tausonite (strontium titanium oxide), +2% isotropic strain within the (001) plane
functional: DFT (r2SCAN)
strain energy Es: 10.67 meV atom⁻¹
⟨σ∥⟩ (tension positive): 7.169 GPa

zinc-blende gallium(III) arsenide, +1% isotropic strain within the (001) plane
functional: GFN1-xTB (tight binding)
strain energy Es: 1.204 meV atom⁻¹
⟨σ∥⟩ (tension positive): 0.794 GPa

MgZnTe2 in P3m1, no. 156, biaxially strained by +4.5% in the (11-20) plane, cell otherwise fixed
functional: RPBE
strain energy Es: 30.40 meV atom⁻¹
⟨σ∥⟩ (tension positive): 2.987 GPa

LiC in Immm, no. 71, -1.5% [001] uniaxial strain
functional: PBE+D3(BJ)
strain energy Es: 0.711 meV atom⁻¹
uniaxial stress (tension positive): -1.308 GPa

Ba2CaTi3O9 in P4/mmm, +0.5% biaxial strain in the (001) plane
functional: DFT-PBE
strain energy Es: 0.590 meV atom⁻¹
⟨σ∥⟩ (tension positive): 1.609 GPa

WS2 (tungsten disulphide), 2D sheet, +1% in-plane biaxial strain
functional: DFT-PBE
strain energy Es: 2.999 meV atom⁻¹
average in-plane stress (tensile positive): 1.702 N/m

InGaPSb in Pmm2, no. 25, -1.6% isotropic strain within the (001) plane
functional: DFT-PBE
strain energy Es: 3.834 meV atom⁻¹
⟨σ∥⟩ (tension positive): -1.358 GPa

Si5P6O25 in R-3, no. 148, +1.2% isotropic strain within the (0001) plane
functional: DFT-PBE
strain energy Es: 1.325 meV atom⁻¹
⟨σ∥⟩ (tension positive): 1.521 GPa